Calculated properties

Sr2PdSn3 [Fmmm] by PBEsol → DOS near EF (about ±0.4 eV) 0.455 states/eV per atom
Zn2Ga3In3 [C2/m] by PBEsol → unit cell dimension a 6.133 Å, b-axis length 16.96 Å, lattice constant c 4.165 Å, ρ 7.173 g/cm³, mean distance to the closest neighbouring atom 2.871 Å, average distance from In to its 12 nearest neighbors 3.075 Å